First-principles data

Calculations on Ni$_{4}$TiGeO$_{8}$ (space group F-43m) with r2SCAN+U+rVV10 yield a bulk modulus B$_{0}$ of 206 GPa.
With r2SCAN, we obtain for TbPt₄Ag (space group Cmmm) a bulk modulus B$_{0}$ of 160 GPa.
Calculations on double perovskite Ca$_{2}$NiWO$_{6}$ with r2SCAN+U yield a bulk modulus B$_{0}$ of 160 GPa.
With r2SCAN, we obtain for ordered Hf$_{0.25}$Ti$_{0.75}$C (space group Cmmm) a bulk modulus B$_{0}$ of 255 GPa.
With r2SCAN+rVV10, we obtain for ordered Mg$_{0.5}$Cd$_{0.5}$Te (space group R3m) a bulk modulus B$_{0}$ of 40 GPa.
Calculations on Ba$_{3}$MoN$_{3}$ (barium molybdenum nitride) (space group R-3) with r2SCAN yield a bulk modulus B$_{0}$ of 53 GPa.
With r2SCAN, we obtain for KTlGeTe$_{5}$ (space group I4/mcm) a bulk modulus B$_{0}$ of 21 GPa.
With PBEsol, we obtain for La3CoGe3 (space group C2/m) a bulk modulus B$_{0}$ of 68 GPa.